At the harmonic transition-state theory on rev-vdW-DF2 level, NbI_ads → Nb_ads + I_ads on NbSi<sub>2</sub>(10-12), Si-terminated (remark: this method missed its lab check on barriers; the surface itself rearranges) shows a 300 °C reverse rate constant per site at unit coverages, log10(k/s⁻¹) of 11.2.
At the harmonic transition-state theory on rev-vdW-DF2 level, the surface reaction SiH<sub>3</sub>OC(CH<sub>3</sub>)(CHC(CH<sub>3</sub>)(O))(ads) → acac(ads) + SiH<sub>3</sub>(ads) on CsCl-type RuSi(110) with Ru/Si termination (acac: acetylacetonate) (remark: this method missed its lab check on barriers; it probably has a faster way to split) shows a 300 °C reverse rate constant per site at unit coverages, log10(k/s⁻¹) of 7.1 and a log10 of the reaction probability per gas-surface collision at 300 °C of 0.0.
According to harmonic transition-state theory on r²SCAN+rVV10//rev-vdW-DF2, CH<sub>3</sub>NCH<sub>2</sub>(ads) → CH<sub>2</sub>NCH<sub>2</sub>(ads) + H(ads) on Si-terminated tetragonal WSi<sub>2</sub>(112) (remark: the same calculation in rev-vdW-DF2 missed its lab check on barriers) has a 300 °C reverse rate constant per site at unit coverages, log10(k/s⁻¹) of 1.4 and a log10 of the reaction probability per gas-surface collision at 300 °C of 0.0.
At the harmonic transition-state theory on RPBE//rev-vdW-DF2 level, Si<sub>2</sub>Cl<sub>6</sub>* → SiCl<sub>2</sub>SiCl<sub>3</sub>* + Cl* on the Si-terminated CoSi<sub>2</sub>(111) surface shows a 300 °C reverse rate constant per site at unit coverages, log10(k/s⁻¹) of -1.3 and a log10 of the reaction probability per gas-surface collision at 300 °C of -19.9.
At the harmonic transition-state theory on optB88-vdW//rev-vdW-DF2 level, the reaction CNH2* → CNH* + H* on Mo/N-terminated β-Mo2N(001) (remark: the same calculation in rev-vdW-DF2 missed its lab check on barriers; the program warned about an electronic state) shows a 300 °C reverse rate constant per site at unit coverages, log10(k/s⁻¹) of 1.4.
At the harmonic transition-state theory on optB88-vdW//rev-vdW-DF2 level, the formation of Me-amd* and Si* from SiC(CH<sub>3</sub>)(NCH<sub>3</sub>)<sub>2</sub>* on the (111) surface of iridium (Me-amd: N,N'-dimethylacetamidinate) (remark: the same calculation in rev-vdW-DF2 missed its lab check on barriers; no saddle was found on the path) shows a 300 °C reverse rate constant per site at unit coverages, log10(k/s⁻¹) of -12.4.
At the harmonic transition-state theory on optB88-vdW//rev-vdW-DF2 level, Ru–CH<sub>2</sub>C(CH)CH<sub>2</sub> bond cleavage in Ru(CH<sub>2</sub>C(CH)CH<sub>2</sub>)(CO)<sub>3</sub>*, yielding Ru(CO)<sub>3</sub>* and CH<sub>2</sub>C(CH)CH<sub>2</sub>*, on Ru(10-11) (remark: the same calculation in rev-vdW-DF2 missed its lab check on barriers; a ligand is bound by another atom than usual; only an estimate, as no saddle converged) shows a 300 °C reverse rate constant per site at unit coverages, log10(k/s⁻¹) of 8.9.
At the harmonic transition-state theory on rev-vdW-DF2 level, CH<sub>3</sub>C(CH<sub>3</sub>)NC(ads) → CH<sub>3</sub>C(CH<sub>2</sub>)NC(ads) + H(ads) on NiSi(111) with mixed Ni/Si termination (remark: this method missed its lab check on barriers; the surface itself rearranges) shows a 300 °C reverse rate constant per site at unit coverages, log10(k/s⁻¹) of -1.2.
According to harmonic transition-state theory on RPBE//rev-vdW-DF2, CH<sub>3</sub>NH* → CH<sub>2</sub>NH* + H* on the Si-terminated TaSi<sub>2</sub>(10-12) surface (remark: the surface itself rearranges) has a 300 °C reverse rate constant per site at unit coverages, log10(k/s⁻¹) of 4.1.
At the harmonic transition-state theory on RPBE//rev-vdW-DF2 level, cleavage of CH<sub>4</sub>* into CH<sub>3</sub>* and H* on Rh(111) with 7.9 CH<sub>3</sub> per nm² preadsorbed (A = 1.01 nm²) (remark: the layer rearranges into a higher form than its reference, and a lower one may exist; the barrier may be too high, as the path starts above the reactants' lowest state; the search may have missed a lower arrangement of the layer) shows a 300 °C reverse rate constant per site at unit coverages, log10(k/s⁻¹) of 10.4.
At the harmonic transition-state theory on RPBE//rev-vdW-DF2 level, the reaction cyclo[C(CH3)(SiI3)CHCHCHCH]* → (MeCp)* + SiI3* on Si-terminated PtSi(011) (axes b < a < c) (remark: a pose with a barely broken bond is lower) shows a 300 °C reverse rate constant per site at unit coverages, log10(k/s⁻¹) of -2.2.
At the harmonic transition-state theory on r²SCAN+rVV10//rev-vdW-DF2 level, SiClF(ads) → SiCl(ads) + F(ads) on Si-terminated tetragonal MoSi<sub>2</sub>(112) (remark: the same calculation in rev-vdW-DF2 missed its lab check on barriers; the surface itself rearranges; the saddle has no imaginary mode on a rigid slab) shows a 300 °C reverse rate constant per site at unit coverages, log10(k/s⁻¹) of 3.5.
According to harmonic transition-state theory on optB88-vdW//rev-vdW-DF2, AlF<sub>2</sub>I(ads) → AlFI(ads) + F(ads) on IrAl(110) with mixed Al/Ir termination (remark: the same calculation in rev-vdW-DF2 missed its lab check on barriers) has a 300 °C reverse rate constant per site at unit coverages, log10(k/s⁻¹) of 10.9 and a log10 of the reaction probability per gas-surface collision at 300 °C of 0.0.
At the harmonic transition-state theory on RPBE//rev-vdW-DF2 level, SiF(CH<sub>3</sub>)<sub>3</sub>(ads) → Si(CH<sub>3</sub>)<sub>3</sub>(ads) + F(ads) on the W(110) surface shows a 300 °C reverse rate constant per site at unit coverages, log10(k/s⁻¹) of 4.1 and a log10 of the reaction probability per gas-surface collision at 300 °C of -15.6.
According to harmonic transition-state theory on r²SCAN+rVV10//rev-vdW-DF2, formation of TiF<sub>3</sub>* and H<sub>2</sub>* from TiHF<sub>3</sub>* and H* on Al-terminated γ-TiAl(110) (remark: the same calculation in rev-vdW-DF2 missed its lab check on barriers; the energy of spin polarization is rev-vdW-DF2's; the saddle is only one stage's, and another may be higher; DFT didn't follow the whole path; the slab's lower magnetic state isn't used) has a 300 °C reverse rate constant per site at unit coverages, log10(k/s⁻¹) of 9.4.
According to harmonic transition-state theory on RPBE//rev-vdW-DF2, Si<sub>2</sub>H<sub>6</sub>* + I* -> SiH<sub>3</sub>SiH<sub>2</sub>* + HI* on Cu (111) (remark: close to its periodic image, so may depend on the cell's size; only an estimate, as no saddle converged) has a 300 °C reverse rate constant per site at unit coverages, log10(k/s⁻¹) of 10.8.